First-principles data

[r2SCAN+rVV10] AlAs2Cs2Li [Ibam, orthorhombic], (010) face: ionization potential (semilocal DFT) = 1.50 eV, depth of the conduction band minimum below the vacuum level in semilocal DFT = -0.16 eV
[DD-r2SCANH with spin-orbit coupling] Mg3O12PbTi4 [R-3, rhombohedral]: difference between the lowest direct and fundamental band gaps (E_dir − E_g) in DD-r2SCANH = 0.69 eV
[r2SCAN+rVV10] S5Si2Sn [P41212, tetragonal]: density = 2.98 g/cm³, ΔE vs. competing phases = 18 meV atom⁻¹, cohesive energy E_c = 4.24 eV atom⁻¹
[r2SCAN] In2Ni3O12Rh3 [R3, rhombohedral]: volume per atom = 11 Å3/atom
[PET-MAD corrected by r2SCAN, by classical dynamics] Ag2S [P212121, orthorhombic], element: Ag, temperature: 600, vacancies: 0: log₁₀ D*_Ag (600 K, perfect crystal, value or upper limit) = -4.75 log₁₀ of cm²/s, log₁₀ Ag-ion conductivity (or upper bound) of the defect-free crystal at 600 K from MD with a DFT-corrected potential = 0.69 S/cm, Arrhenius barrier E_act for Ag diffusion in the ideal crystal, by MD with a DFT-corrected force field = 0.12 eV
[r2SCAN] Pt3Au2 [R-3m], interstitial B: interstitial boron binding energy = 1.03 eV, ΔV_rel(B_i) = 9.3 Å3, change in the cell's net magnetic moment due to a single boron interstitial = 0.00 Bohr magnetons
[HSE06] GeSi2 [Imma, orthorhombic]: theoretical E_g^dir = 1.52 eV, theoretical fundamental gap including spin–orbit effects = 0.96 eV
[r2SCAN] MgMoN2 [R3m, rhombohedral]: heat of formation = -1.1 eV atom⁻¹
[HSE06] O5RaSi2 [Pnma, orthorhombic]: magnetization M = 0.0 μB per atom
[r2SCAN] Al12Zr [R-3, rhombohedral]: theoretical energy gap = 0.0 eV
[PET-MAD corrected by r2SCAN+U, by classical dynamics] La2O4Zn [P42/ncm, tetragonal], element: O, temperature: 1200, vacancies: 2: log10 of the O tracer diffusion coefficient (or its upper bound) at 1200 K with 2% O vacancies, from MD with a DFT-corrected potential = -6.26 cm²/s, log₁₀ of the 1200 K O ionic conductivity σ (O vacancy fraction 2%, may be an upper limit) = -0.66 log₁₀ of S/cm, E_a for O diffusion (2% O-site vacancies, DFT-corrected MLIP-MD) = 1.06 eV
[PBEsol] RbNbO3 [R3m]: shear modulus G = 30 GPa, Young's modulus E = 81 GPa
[r2SCAN, against HSE06's band edges] BInO3 [C2, monoclinic], H interstitial (H_i): depth of the donor charge transition level from the CBM = 0.69 eV, acceptor charge transition level referenced to the VBM = 3.94 eV, distance of the deepest charge transition level from the closer band edge = 0.69 eV, formation energy of H_i⁺ at the VBM relative to H2 gas = -1.92 eV
[r2SCAN] Se4Y2Zn [R-3m, rhombohedral]: bulk elastic modulus = 59 GPa
[HSE06] HfO6Pb2 [Pbcn, orthorhombic]: theoretical energy gap = 2.0 eV
[r2SCAN] Cr2Ge3Ti3 [P63/mcm, hexagonal], (10-10) face: work function Φ = 4.9 eV